Task: estimate the ωB97M-V/SMD//B3LYP-D4 result for the reaction in water of the HF2⁻ anion with the silicon nitride model compound SiF3-NHSiH3 to break the Si–N bond (extra explicit waters: 2, etchant: 1 M, mechanism: associative) (remark: this method missed its lab check).
Answer: electronic energy of the third intermediate relative to the separated reactants (adduct) -125.6 kJ/mol, electronic energy of the fourth transition state relative to the separated reactants (Si-N breaks) -85.1 kJ/mol and electronic energy of the product complex relative to the separated reactants -149.8 kJ/mol

Q: What does ωB97M-V/SMD//B3LYP-D4 give for Si–N bond cleavage in SiF3-N(CH3)2 (a cluster model of SiCN) by H3PO4 in aqueous solution (extra explicit waters: 3, etchant: 1 M, mechanism: associative) (remark: this method missed its lab check)?
A: The electronic energy of the third intermediate relative to the separated reactants (adduct) is -138.1 kJ/mol and the electronic energy of the product complex relative to the separated reactants is -180.4 kJ/mol.

Q: What does ωB97M-V/SMD//B3LYP-D4 give for the reaction of H2O2 with MoO2(OH)–OMoO2OH (model compound for MoO3) in water that cleaves the Mo–O linkage but not the reagent's O–O bond (plus 3 explicit H2O, etchant conc. 1 M, route beginning with attachment of the incoming group to the metal) (remark: this method missed its lab check; includes the metal's uptake of water; the metal may hold too few waters; forms with a further bridge, which can be much lower, were left out)?
A: The electronic energy of the third intermediate relative to the separated reactants (with the bond whole and a new group other than water on the metal) is -79.6 kJ/mol, the electronic energy of the fourth transition state relative to the separated reactants (Mo-O breaks) is -27.3 kJ/mol and the electronic energy of the product complex relative to the separated reactants is -72.5 kJ/mol.

Q: What does ωB97M-V/SMD//B3LYP-D4 give for Si(NH2)3–NHBH2 + H2O (aqueous Si–N cleavage assisted by H3PO4, SiBN cluster model) (extra explicit waters: 3, etchant: 1 M, mechanism: associative) (remark: this method missed its lab check)?
A: The electronic energy of the third intermediate relative to the separated reactants (adduct) is -138.9 kJ/mol, the electronic energy of the fourth transition state relative to the separated reactants (Si-O forms and H transfer) is -108.0 kJ/mol, the electronic energy of the fourth intermediate relative to the separated reactants (adduct) is -182.0 kJ/mol, the electronic energy of the fifth transition state relative to the separated reactants (H transfer) is -97.4 kJ/mol, the electronic energy of the fifth intermediate relative to the separated reactants (adduct) is -115.7 kJ/mol and the electronic energy of the sixth transition state relative to the separated reactants (Si-N breaks) is -100.7 kJ/mol.

Task: estimate the ωB97M-V/SMD//B3LYP-D4 result for the aqueous cleavage of the Si-O bond of Si(NH2)2(OH)-OSiH3 (a cluster model of silicon oxynitride) by HO2⁻ (keeping its O-O bond) (extra explicit waters: 3, etchant: 1 M, mechanism: associative) (remark: this method missed its lab check).
Answer: electronic energy of the third intermediate relative to the separated reactants (adduct) -69.9 kJ/mol, electronic energy of the fourth transition state relative to the separated reactants (Si-O breaks) -31.1 kJ/mol and electronic energy of the product complex relative to the separated reactants -53.9 kJ/mol

Q: What does ωB97M-V/SMD//B3LYP-D4 give for the reaction in water of the H2PO4⁻ anion with the silicon nitride model compound Si(NH2)F2-NHSiH3 to break the Si–N bond (extra explicit waters: 3, etchant: 1 M, mechanism: associative) (remark: this method missed its lab check)?
A: The electronic energy of the third intermediate relative to the separated reactants (adduct) is -98.6 kJ/mol, the electronic energy of the fourth transition state relative to the separated reactants (2 H transfers) is -89.9 kJ/mol, the electronic energy of the fourth intermediate relative to the separated reactants (adduct) is -142.6 kJ/mol, the electronic energy of the fifth transition state relative to the separated reactants (Si-N breaks) is -98.7 kJ/mol and the electronic energy of the product complex relative to the separated reactants is -127.0 kJ/mol.

Task: estimate the ωB97M-V/SMD//B3LYP-D4 result for Si-O scission by OH⁻(aq) in SiF3-OAl(OH)2(H2O) (Al silicate cluster) (extra explicit waters: 3, etchant: 1 M, mechanism: associative) (remark: this method missed its lab check; includes the metal's uptake of water; the metal may hold too few waters; forms with a further bridge, which can be much lower, were left out).
Answer: electronic energy of the third intermediate relative to the separated reactants (adduct) -160.3 kJ/mol and electronic energy of the product complex relative to the separated reactants -149.2 kJ/mol

Task: estimate the ωB97M-V/SMD//B3LYP-D4 result for water-induced Si–O bond scission in aqueous Si(OSiH3)(OH)2-OSiH3 (a molecular model of SiO2) (microsolvated by 4 additional waters, in pure water, associative channel) (remark: this method missed its lab check).
Answer: electronic energy of the third intermediate relative to the separated reactants (adduct) -1.9 kJ/mol, electronic energy of the fourth transition state relative to the separated reactants (Si-O breaks) 4.7 kJ/mol and electronic energy of the product complex relative to the separated reactants -37.5 kJ/mol